{"formula": "N substituting for O near the a-SiO2/a-InGaZnO4 interface", "case": "mixed Ga/In/Zn coordination (1/1/1), 2.5 Å inside a-InGaZnO4 from interface 1", "xc": "HSE", "remark": "one site in one model; a metastable level; the glass itself may hold the carrier; includes a wider rearrangement of the stack; not converged with the cell's size; this method missed its lab check", "transition level above valence band of amorphous InGaZnO4 (+2/+1) [eV]": 2.45, "transition level below conduction band of amorphous InGaZnO4 (+2/+1) [eV]": 0.18, "transition level above valence band of amorphous SiO2 (+2/+1) [eV]": 2.82, "transition level below conduction band of amorphous SiO2 (+2/+1) [eV]": 4.66}
{"formula": "substitutional C on an O site with added F near the amorphous Al2O3/amorphous InGaZnO4 interface", "case": "in the amorphous InGaZnO4, 6.3 Å away from interface 2", "xc": "TASK", "remark": "one site in one model; a metastable level in HSE06; the glass itself may hold the carrier; includes a wider rearrangement of the stack; its depth differs with its charge; the same calculation in HSE06 missed its lab check", "transition level above valence band of amorphous InGaZnO4 (+5/+4) [eV]": 1.92}
{"formula": "a Ga vacancy near the interface of amorphous HfO2 on amorphous InGaZnO4", "case": "1.0 Å into the amorphous InGaZnO4 from interface 1", "xc": "TASK", "remark": "one site in one model; a metastable level in HSE06; the defect moves or rebonds away from this site; the same calculation in HSE06 missed its lab check", "transition level above valence band of amorphous InGaZnO4 (-2/-3) [eV]": 1.08}